Crystal; Case; Functional; Remark; W 4f7/2 binding energy (referenced to the Fermi level, calibrated to one measured line) [eV]; W 4f7/2 relative binding energy (substrate line set to zero) [eV]
W(110) (clean surface); "surface W atom (bonded to 10 W, and to 2 F of the adsorbate; level with the adsorbate-free surface's top heavy atom) beside reacted SF6 (split into FS (on W) and 5 × F (on W)), at a coverage of 0.88/nm²"; PBEsol ΔSCF on r2SCAN+rVV10 geometries; "its lab check passed, but had no case like this; other products may be lower"; 31.55; 0.15